Calculated properties

## hexagonal BaPtBi in P-6m2, No. 187
r2SCAN+rVV10 results
ρ: 9.75 g/cm³
energy relative to competing phases: 9 meV atom⁻¹
atomization energy per atom: 4.50 eV per atom
N(E_F): 0.65 per eV per atom

## rhombohedral ScAl2Te4 in R-3m, No. 166
DFT (PBEsol) results
ρ: 4.80 g/cm³
N(E_F): 0.43 per eV per atom

## tetragonal KAgO in I4/mmm, No. 139
r2SCAN meta-GGA results
ρ: 4.11 g/cm³
energy relative to competing phases: -58 meV atom⁻¹
atomization energy per atom: 3.07 eV per atom
experiment: KAgO (tetragonal, I-4): density = 4.04 g/cm³ (X-ray density)

## monoclinic CsCrBr3 (caesium chromium tribromide) in C2/c, No. 15
r2SCAN+rVV10 results
ρ: 4.51 g/cm³
energy relative to competing phases: -12 meV atom⁻¹
atomization energy per atom: 3.27 eV per atom